- α-cristobalite SiO2(101) with 4.9 single silanols per nm², band of the antisymmetric deformation of CH3 bonded to N (12 modes per cell) at the reacting site after the step O-SiMe3* + Sn(NMe2)4 → O-Sn(NMe2)3* + SiMe3(NMe2) (earlier: SiMe3(NMe2) binds at O-H and loses NMe2 as HNMe2), 1.6 nm² cell: DFT-PBEsol (remark: such values missed their lab check in r2SCAN+rVV10; the product may have lower forms) intensity-weighted band centre (harmonic) 1418 cm^-1